Calculated properties

## orthorhombic Cu4 Ir1 [Immm, no. 71]
BLYP results
calculated VBM–CBM gap: 0.00 eV

## MnCoSi [I4mm]
AM05 results
calculated VBM–CBM gap: 0.00 eV

## trigonal Ni1 P1 V6 [P-3, no. 147]
hybrid DFT (HSE06) results
calculated VBM–CBM gap: 0.00 eV

## NiMoO3 [R-3]
GAM results
calculated VBM–CBM gap: 0.00 eV

## η-AuSn4 [Ccce, no. 68]
PBEsol+D3(BJ) results
calculated VBM–CBM gap: 0.00 eV

## monoclinic Se2 Sn3 Te4 Zn3 [C2/m, no. 12]
hybrid DFT (HSE06) results
calculated VBM–CBM gap: 0.00 eV

## CaPdSi2Ge [I4mm], on the lattice of CaPdGa2Ge
GAM results
calculated VBM–CBM gap: 0.00 eV

## orthorhombic Ge2 Pb1 Si5 [Pmm2, no. 25], +2.4% uniaxial strain along [001]
hybrid DFT (HSE06) results
calculated VBM–CBM gap: 0.27 eV

## orthorhombic Ba1 Ga4 O7 [Pmn2_1, no. 31], +0.5% biaxial strain in the (001) plane
hybrid DFT (HSE06) results
calculated VBM–CBM gap: 4.64 eV

## triclinic C5H10N10O2 [P-1, no. 2]
TASK results
calculated VBM–CBM gap: 4.01 eV

## orthorhombic Fe2 Ir5 Si1 [Pbam, no. 55]
hybrid DFT (HSE06) results
remark: not the ground state
calculated VBM–CBM gap: 0.00 eV

## orthorhombic N2 O1 [Pnma, no. 62], at 2 GPa
HSE06+D3 results
calculated VBM–CBM gap: 7.45 eV

## orthorhombic Ag1 Al1 Sc1 Sn1 [Pmmm, no. 47]
DFT-PBEsol results
calculated VBM–CBM gap: 0.00 eV

## trigonal O5 Sc2 Zn2 [P-3m1, no. 164]
RS-DDH results
calculated VBM–CBM gap: 4.52 eV

## rhombohedral Be2 Hg2 Mg1 Te5 [R3m, no. 160]
hybrid DFT (HSE06) results
calculated VBM–CBM gap: 1.36 eV

## monoclinic Cd1 Ga4 O7 [C2/c, no. 15]
hybrid DFT (HSE06) results
calculated VBM–CBM gap: 3.77 eV